Calculated properties

[rev-vdW-DF2] HCOO(ads) → HCO(ads) + O(ads) on the Ru(10-11) surface: O-C distance in the transition state (breaking bond) = 1.88 Å, magnitude of the transition state's imaginary frequency (rigid slab) = 406 cm-1, net Bader charge on the adsorbate in the transition state = -1.10 e, zero-point correction to the forward barrier = -0.09 eV
[rev-vdW-DF2] *CO2 → *CO + *O on Ir(111) predosed with oxygen to 5.8 atoms nm⁻², 1.03 nm² surface supercell (remark: the barrier may be too high, as the path starts above the reactants' lowest state): O-C distance in the transition state (breaking bond) = 1.81 Å, magnitude of the transition state's imaginary frequency (rigid slab) = 360 cm-1, net Bader charge on the adsorbate in the transition state = -0.69 e, zero-point correction to the forward barrier = -0.06 eV